DFT results

HSE06+D3(BJ) predicts that 1T-TiSe₂ (P3̄m1) (at 4 GPa, starting from the octahedral 1T phase) (remark: doubtful: it includes the strain energy of another functional's geometry) has a ΔH relative to R3̄m of -99.93 meV per atom.